| crystal | symmetry | system | method | result |
|---|---|---|---|---|
| monoclinic HfZrSe4 | #12 | -1% uniaxial strain along [100] | PBE+D3(BJ) | unit-cell edge length a 13.58 Å; cell length b 3.735 Å; cell length c 6.442 Å; theoretical density 6.715 g cm⁻³; mean NN distance 2.668 Å; d_min(Se–first shell) 2.664 Å |
| HfVS4 | C2/m | spins alternating (010) planes | PBE | density of states within about 0.4 eV of the Fermi energy 0.484 states/eV per atom; maximum atom-resolved spin moment 1.297 μ_B |